Calculated properties

r²SCAN predicts that the (100) surface of MgLa3O in Pm-3m has an E_ad (intact N2, r2SCAN) of -3.29 eV.
PBEsol gives the (310) surface of MgY2Ge2 in P4/mbm a workfunction of 3.66 eV.
DD-r2SCANH with spin-orbit coupling gives Rb2Nb3F9 in C2/m a difference between the lowest direct and fundamental band gaps (E_dir − E_g) in DD-r2SCANH of 0.00 eV.
r²SCAN gives the (012) surface of CuPdY in Pmma a workfunction of 3.33 eV.
r²SCAN predicts that HgAg2SiO4 in P212121 (no spin) has a heat of formation of -1.24 eV per atom.
HSE06 predicts that Ba7FeNb4V4O24 in C2 has a heat of formation of -2.88 eV per atom.
HSE06 gives Ba2MgAsP in Cmc21 a calculated E_gap of 1.61 eV.
RPBE gives the (10-11) surface of Sn6Mn6Er in P6/mmm a workfunction of 4.18 eV.
r²SCAN gives the (111) surface of La3Au3Sb4 in I-43d a γ_surf of 0.96 J/m^2.
r²SCAN gives NaGdO2 in I41/amd a site magnetic moment (max.) of 6.86 Bohr magnetons, a J_s of 0.00 T and an energy of the lowest non-ferromagnetic order relative to the ferromagnetic state of -6 meV per magnetic atom.
r2SCAN+rVV10 gives a neutral Pb-site vacancy in Bi4Pb5 in C2/m a change in total cell magnetization due to one vacancy of 0.00 Bohr magnetons.
r²SCAN predicts that orthorhombic dimanganese boride has a density of 7.29 g/cm3, an energy above the lowest-energy combination of other phases of 37 meV per atom, an E_coh of 4.49 eV per atom and a total DOS at the Fermi energy of 0.22 per eV per atom. When it is measured, the density is 7.19 g/cm³ (orthorhombic, FeCrB type, single crystal, X-ray diffraction).